Calculated properties

Q: What does HSE06 ΔSCF on r2SCAN geometries give for a Ga atom (neighbours O at 1.83, 1.88 and 1.93 Å; H at 1.53 Å; nearest metal In at 2.99 Å; 1.53 Å from the defect) at an O vacancy holding two H (charge 0; as two H on metals; the missing O was bonded to 1 In, 1 Ga and 1 Zn; nearest metals Ga at 2.0 Å, Zn at 2.2 Å, In at 2.2 Å, Ga at 3.0 Å and Zn at 3.7 Å) in low-density amorphous structure of InGaZnO$_4$ at 4.75 grams per cubic centimetre (remark: not checked against measurements; a learned potential made the glass)?
A: The Ga 2p XPS binding energy shift vs. the mean over Ga atoms in the defect-free film is -0.18 eV.

Q: What does r2SCAN+rVV10 give for the reaction O-H* + O-MoCl4* → (O)2MoCl3* + HCl (later ligand exchange; following O-H* + MoCl5 → O-MoCl4* + HCl; the grafted Mo is bonded to one O and one OH of the surface) on amorphous SiO$_2$ with 4.1 OH/nm² (1.45 nm² surface cell) (remark: not checked against measurements; one patch of a glass that a learned potential made)?
A: The energy of reaction to the separated products is 0.97 eV, the surface reaction energy excluding product desorption is 0.55 eV and the energy of desorption of the gaseous product is 0.42 eV.